crystal; theory; remark; harmonic-oscillator adsorption free energy at 10 Pa, 200 °C [eV]; harmonic-oscillator adsorption free energy at 10 Pa, 300 °C [eV]; harmonic-oscillator adsorption free energy at 10 Pa, 400 °C [eV]
CpH adsorbed on Al/Cu-terminated η2-CuAl(001) (axes b < c < a); optB88-vdW//rev-vdW-DF2; the same calculation in rev-vdW-DF2 missed its lab check on binding energies; -0.36; -0.08; 0.20
Al(N(CH3)2)F2 adsorbed on Al/Ru-terminated RuAl(110); r²SCAN+rVV10//rev-vdW-DF2; "the same calculation in rev-vdW-DF2 missed its lab check on binding energies; the slab's lower magnetic state isn't used"; -1.19; -0.91; -0.63